Computed values

HISS + transition-state theory with r2SCAN prefactors predicts that (N2)_i in a-InZnO (In:Zn = 1:2) (averaged over void-adjacent sites) (remark: a learned potential made the glass; not checked against measurements; a lower hop is often missed; one hop doesn't show how mobile it is) has a log₁₀(k/s⁻¹) of the lowest-barrier N2 migration hop at 100 °C, q = 0 of -10.7, a log₁₀(k/s⁻¹) of the lowest-barrier N2 migration hop at 250 °C, q = 0 of -3.9 and a log₁₀(k/s⁻¹) of the lowest-barrier N2 migration hop at 400 °C, q = 0 of -0.1.
HSE06-D3(BJ)//r2SCAN+rVV10 predicts that the reaction N-SiH(NH2)2* + NH3 → N-Si(NH2)3* + H2 (co-reactant's ligand exchange; following N-H* + SiH2Cl2 → N-SiH2Cl* + HCl and then N-SiH2Cl* + NH3 → N-SiH2(NH2)* + HCl and then N-SiH2(NH2)* + NH3 → N-SiH(NH2)2* + H2; the grafted Si is bonded to one NH of the surface) on β-Si3N4(0001) with respective NH2 and NH surface densities of 6.0 and 6.0 nm⁻² (in-plane supercell area of 1.50 nm²) has an E_LUMO − E_vac of the slab after reaction, with any gaseous byproduct removed of -0.91 eV.